DFT results

* Ga3In2As3Sb2 (010) surface (#8), d_slab = 8.5 Å: r²SCAN calculated energy band gap 1.18 eV